DFT results

compound	symmetry	system	theory	remark	result
O vacancy with added H near the interface of La-doped HfO2/SiO2 on Si(001)	-	0.2 Å into the amorphous HfO2 from interface 2, the first interface of SiO2 with HfO2	DFT (r2SCAN)	one site in one model; includes a wider rearrangement of the stack; a lower structure may be missing; not checked against measurements	passivation reaction energy (negative if exothermic) exchanging atoms with H2 molecules (Fermi level at mid-gap of Si) 0.36 eV
the gas-phase dissociation GeH(SiH3)⁺ (rearranged) → GeH⁺ + SiH3	-	-	ωB97M-V//ωB97X-D3(BJ)	not checked against measurements	dissociation energy at 0 K 2.20 eV
a free-standing (101) film of 5 cation layers cut from tetragonal (P42/nmc) Hf0.5Zr0.5O2	-	indexed on a 3.6 × 3.6 × 5.2 Å cell, Hf and Zr in alternate planes, at +3% biaxial strain, bare	r2SCAN+rVV10	not checked against measurements; it may have no barrier to the lower form; only metastable; the k-mesh can miss a band edge	electron affinity (from the bulk band edge, polarization's positive face) 2.62 eV; electron affinity (from the bulk band edge, polarization's negative face) 2.73 eV
a-TiO2 slab with 4.1 surface OH per nm²	-	reaction [C2H5O]* + MoCl5 → Cl* + [C2H5O]MoCl4 at a full inhibitor layer of ethanol (bound by EtOH + OH* → C2H5O* + H2O; 4.1 per nm²), less one molecule per cell,, 1.46 nm² periodic slab, gas held at 10 Pa	transition-state theory on optB88-vdW//r2SCAN+rVV10	not checked against measurements; from a constrained structure, not a true saddle; one patch of a glass that a learned potential made; the adsorbed product is only the whole precursor, with a bridging ligand; the products lie above the transition state; with estimated vibrations	log10 of the net rate per site in s⁻¹, ignoring competing reactions (250 °C) 4.1; log10 of the net rate per site in s⁻¹, ignoring competing reactions (400 °C) 4.1; log10 of the net rate per site in s⁻¹, ignoring competing reactions (550 °C) 3.9
adsorbed CH3C(CH)OH on Ir(111)	-	-	optB88-vdW//rev-vdW-DF2	the same calculation in rev-vdW-DF2 missed its lab check; some starts fell apart, so it may be short-lived	formation energy (against CH4(g), H2O(g) and H2(g)) 2.29 eV
amorphous In-Ga-Zn-O (In:Ga:Zn = 5:1:3)	-	O atom (bonded to 4 In at 2.09 to 2.24 Å), melt-quench model no. 2, without defects	HSE06 on r2SCAN geometries	such values missed their lab check; a learned potential made the glass	quadrupole coupling C_Q of ¹⁷O 2.13 MHz
ML MoS2 atop polar ML CuInP2Se6	-	2×2 on 1×1 supercell, polar layer strained to match, on reversing its polarization from pointing away from MoS2 to pointing toward it	HSE06-D3(BJ) on r2SCAN+rVV10 geometries	not checked against measurements	change in the electrostatic potential step (vacuum above minus below) 0.747 V
amorphous In-Ga-Zn-O (In:Ga:Zn = 10:1:1)	-	Ga atom (bonded to 6 O; 3.51 Å from the defect) at interstitial H (charge -1; as H on metal; nearest metals In at 1.8 Å, In at 2.7 Å, In at 2.7 Å, In at 3.1 Å and In at 3.1 Å)	DFT (r2SCAN)	such values missed their lab check; a learned potential made the glass; usually not the lowest form at this charge	quadrupole coupling C_Q of ⁷¹Ga 22.9 MHz; field-gradient asymmetry η 0.38
hydroxylated β-Ga2O3(010), with 5.8 terminal OH and 5.8 bridging OH per nm²	-	band of the bend of OH bonded to two Ga (mixed with the bend of OH bonded to Ga; the 4th highest in wavenumber of 6 such; 2 modes per cell), 1.4 nm² cell	r2SCAN+rVV10	such values missed their lab check in r2SCAN+rVV10; noisy force constants	harmonic wavenumber (intensity-weighted mean) 1034 cm-1; harmonic wavenumber with D in place of H 760 cm-1
isolated neutral Ti–Ti atom pair	-	different orbitals for different spins, lowest state found	scalar-relativistic r2SCAN	-	expectation value of S² (1.1 Å apart) 1.00; expectation value of S² (1.2 Å apart) 1.00; expectation value of S² (1.3 Å apart) 1.00; expectation value of S² (1.4 Å apart) 1.00; expectation value of S² (1.5 Å apart) 1.00; expectation value of S² (1.6 Å apart) 2.01
hydrolysis in liquid water of the Si–C linkage of a Si(OSiH3)3-CH3 cluster representing a low-dielectric-constant organosilicate	-	neat H₂O, associative path, 3 added explicit H₂O	r2SCAN-D4/SMD//B3LYP-D4	this method missed its lab check	Gibbs energy barrier at 25 °C (largest rise from the reactants or any minimum reached first) 185.2 kJ/mol; log10 of the Eyring rate per bond in s⁻¹ (25 °C, in pure water) -19.7
alpha-Al2O3	-	carbon–carbon complex (C_Al–C_O), charge -3, atom: Al with 6 O at 1.83 to 2.29 Å and 1 C at 2.06 Å, 2.1 Å from the defect	r2SCAN ΔSCF	such values missed their lab check, which had only other elements	core-level Al 2p binding-energy shift (relative to the perfect crystal) -0.92 eV; initial-state part of the Al 2p shift (relative to the perfect crystal) -0.76 eV; final-state (screening) part of the Al 2p shift (relative to the perfect crystal) -0.16 eV
Si0.5Ge0.5(100)-(2×1), with one H on each dimer atom	-	reaction Ge-H* + PH3 → Ge-PH2* + H2, 1.22 nm² cell, gas at 10 Pa	transition-state theory on rev-vdW-DF2//r2SCAN+rVV10	this method missed its lab check on sticking probabilities; one random arrangement of the alloy; with estimated vibrations	log10 of the rate constant of the reaction from the adsorbed state in s⁻¹ (250 °C) -6.4
bare RuAl(110) surface	-	surface Al atom (bonded to 6 Ru and 3 Al, and to Cl of the adsorbate; level with the adsorbate-free surface's top heavy atom) beside reacted HCl (split into Cl (on Al and Ru) and H (on Ru)), coverage 1.00 × 10¹⁴ cm⁻²	r2SCAN+rVV10	other products may be lower	shortest bond length Al-Ru 2.54 Å; longest bond length Al-Ru 2.68 Å; shortest bond length Al-Al 2.90 Å; longest bond length Al-Al 2.97 Å; bond length Al-Cl (to the adsorbate) 2.42 Å
tetragonal (P42/nmc) HfO2 with Sc on 3.12% of the cation sites and Nb on 3.12% of the cation sites	-	stress-free, one quasi-random Hf30ScNbO64 cell	DFT-PBEsol	not checked against measurements	mean optical permittivity 5.23
clean m-HfO2(-111)	-	surface Hf atom (bonded to H and 6 O; 0.8 Å below the adsorbate-free surface's top heavy atom) beside reacted SiH4 (split into SiH3 (on O) and H (on Hf)), coverage 0.76 × 10¹⁴ cm⁻²	PBEsol ΔSCF on r2SCAN+rVV10 geometries	its lab check passed, but had no case like this; its calibration, in a metal, may not carry over; other products may be lower; less sure for a transition metal in a compound	core-level Hf 4f7/2 binding energy (from the vacuum level of the adsorbate-free surface, calibrated to one measured line) 20.83 eV
dehydrated amorphous SiO2 with strained, exposed Si sites and 1.4 free OH/nm²	-	reacted MeCHO (inserted into a surface Si-O bond), coverage 0.69 × 10¹⁴ cm⁻²	r2SCAN on r2SCAN+rVV10 geometries	one small patch, and a learned potential made the glass; the surface is metastable, as it has a lower form; other products may be lower	shift of the vacuum level by the adsorbate (relative to the adsorbate-free surface) -0.22 eV
bare Ru(0001) surface	-	reaction [C7H5O]* + HfCp(NMe2)3 → NMe2* + [C7H5O]Hf(C5H5)(NMe2)2* (HfCp(NMe2)3 = (cyclopentadienyl)tris(dimethylamido)hafnium) at a full inhibitor layer of benzaldehyde (bound by benzaldehyde → C7H5O* + ½ H2; 2.5 per nm²), less one molecule per cell,, 1.57 nm² periodic slab, gas held at 10 Pa	transition-state theory on optB88-vdW//r2SCAN+rVV10	not checked against measurements; an unconfirmed saddle; with estimated vibrations	log10 of the rate constant of the reaction from the adsorbed state in s⁻¹ (250 °C) -4.2
Mo	Im-3m	free-standing (100) nanofilm (thickness 3.94 nm), conduction along [001] at 300 K, 25 atomic planes thick	PBEsol on rescaled r2SCAN geometries	not checked against measurements	ballistic conductance per width (Fermi level shifted by -0.2 eV) 43.3 G₀/nm; ballistic conductance per width (Fermi level shifted by -0.1 eV) 46.3 G₀/nm; ballistic conductance per width (Fermi level shifted by +0.1 eV) 43.4 G₀/nm; ballistic conductance per width (Fermi level shifted by +0.2 eV) 48.0 G₀/nm
gas-phase dissociative ionization e⁻ + Si(iBu)Cl3 → SiCl3⁺ + iBu + 2 e⁻	-	-	ωB97M-V//ωB97X-D3(BJ)	not checked against measurements	thermochemical threshold energy at 0 K 11.72 eV
InGaZnO4 (R3m) with Hf on 11.1% of the Zn sites (1.4×10²¹ cm⁻³)	-	crystal with Ga and Zn in separate layers, periodic array of neutral dopants, at the undoped r2SCAN lattice, no spin-orbit coupling	LAK on r2SCAN geometries	the same calculation in HSE06 missed its lab check	optical effective mass along c (undoped host with as many electrons in rigid bands) 0.957 m_e; optical effective mass perpendicular to c (undoped host with as many electrons in rigid bands) 0.535 m_e
silicon-rich a-SiN:H ([H] = 13 at.%, cell composition Si52N56H16)	-	reaction Si-N + HF → Si-F + H-N of one molecule with one Si-N bond, at one 1.75 Å bond picked as typical, with the attacked Si bonded to 1 H and 3 N, and the leaving N to 3 Si at angles of 108° and 125° to the bond, before the molecule comes	r2SCAN+rVV10	the glass is a bond-switching model	Bader charge of the attacked Si 3.00 e; Bader charge of the leaving N -2.33 e
MoO2Cl2 adsorbed on a bare amorphous InGaZnO4 slab	-	undissociated, 0.86 molecules/nm²	r2SCAN+rVV10	partly dissociated, with a bond stretched by over 18%; one small patch, and a learned potential made the glass; at best metastable, as a reacted form is lower in r2SCAN+rVV10	net Bader charge on the adsorbate -0.12 e; vacuum level shift on adsorption 0.05 eV
wurtzite ZnO	P63mc	Se on O's site, charge 0	DFT (r2SCAN)	such values missed their lab check, which had only other elements	initial-state Zn 2p binding-energy shift from the perfect crystal (mean over 3 atoms 2.3 Å from the defect's centre, the lower in value of 2 sorts there) 0.49 eV; initial-state Zn 2p binding-energy shift from the perfect crystal (one atom 2.3 Å from the defect's centre, the higher in value of 2 sorts there) 0.52 eV; initial-state Zn 2p binding-energy shift from the perfect crystal (one atom 3.2 Å from the defect's centre) 0.07 eV